Computed values

At the WC level, SrAgCu2 [R-3m] shows a N(E) within ~0.2 eV of EF of 0.399 states/eV per atom and a Fermi velocity averaged over the Fermi surface of 7.100 10⁵ m/s.

According to LDA, Ti3IrAgIn3 [P-6] (remark: doubtful: the average over energy may be far from the value at the Fermi level itself, and can even change the other way) has a N(E) within ~0.2 eV of EF of 0.804 states/eV per atom.

According to PBEsol, CoNi2Ga [P4/mmm] (-3% uniaxial strain along [001], other dimensions held) has a N(E) within ~0.2 eV of EF of 1.092 states/eV per atom, a Fermi velocity averaged over the Fermi surface of 2.088 10⁵ m/s, a spin polarization around the Fermi energy of -67.19 %, a max. atomic spin moment ms of 1.219 μB, an E(ε) − E(0) of 9.325 meV/atom and a uniaxial stress σ (positive in tension) of -9.197 GPa.

At the LDA level, CaMgAgY [F-43m] (+1.2% uniaxial strain along [110]) shows a N(E) within ~0.2 eV of EF of 0.774 states/eV per atom and a Fermi velocity averaged over the Fermi surface of 3.966 10⁵ m/s.

According to SG4, Zr3O [R-3c] (on the lattice of Zr3N) has a N(E) within ~0.2 eV of EF of 0.433 states/eV per atom.

At the r2SCAN level, Zr4GeSi [I422] (-1.5% biaxial strain in the (100) plane) shows a N(E) within ~0.2 eV of EF of 0.429 states/eV per atom, an E(ε) − E(0) of 7.660 meV/atom and an average in-plane stress (σxx + σyy)/2 (tensile > 0) of -4.298 GPa.

According to LDA, CuTe [P4_2/mnm] has a N(E) within ~0.2 eV of EF of 0.838 states/eV per atom.

According to HISS, CaZr2Co2 [I4/mmm] has a N(E) within ~0.2 eV of EF of 0.555 states/eV per atom, a c11 of 118.3 GPa, a c12 of 130.1 GPa, a c13 of 72.40 GPa, a c33 of 130.2 GPa and a c44 of 29.93 GPa.

At the HSE06 level, MgRh2AgB [P4/mmm] shows a N(E) within ~0.2 eV of EF of 0.099 states/eV per atom.

At the r²SCAN+SOC level, Zr3RhSi3Ge2 [P-62m] (remark: doubtful) shows a N(E) within ~0.2 eV of EF of 0.473 states/eV per atom.

At the LDA level, rhombohedral MoB2 shows a N(E) within ~0.2 eV of EF of 0.317 states/eV per atom.

According to LDA, MgYAuGa [F-43m] (+2% uniaxial strain along [110], other dimensions held) (remark: doubtful) has a N(E) within ~0.2 eV of EF of 0.333 states/eV per atom.